* Sc4Si3 (space group #220): PET-OMat-S (machine-learned potential) mean atomic volume 19.6 Å^3/atom
* Ba2SrLa4O9 (space group R3): DFT (r2SCAN) mean electronic dielectric constant ε∞ 3.930, isotropically averaged refractive index n(λ → ∞) 1.982, signed birefringence (nε − nω) -0.018
* BaSrCa2Sb2O (space group I4mm), -1.2% biaxial strain in the (001) plane: hybrid DFT (HSE06) computed minimum direct band gap 1.190 eV, strain energy Es 2.809 meV per atom, average in-plane stress (tensile positive) -1.307 GPa
* HfNb2C2 (space group C2/m): DFT (r2SCAN) length of lattice vector a 5.426 Å, lattice constant b 9.872 Å, c-axis lattice parameter 3.222 Å, crystal density 9.286 g/cm³, mean nearest-neighbour distance 2.207 Å, avg. distance from Nb to its 4 NNs 2.188 Å
* Pt4SiGe3 (space group #25): SevenNet-l3i5 (machine-learned potential) (remark: doubtful: it relaxed to a cell whose proportions differ from the given one's by over 8%; without LO-TO splitting) ω_max(Γ) 270 cm-1
* Ga3AlAsSb3 (space group #8): hybrid DFT (HSE06) mean atomic volume 27.4 Å^3/atom
* Cd2Be4SOTe4 (space group #5): DFT (PBEsol) mean atomic volume 21.4 Å^3/atom
* SrGa2S2Se2 (space group #66): PET-OMat-S (machine-learned potential) E_f -1.11 eV/atom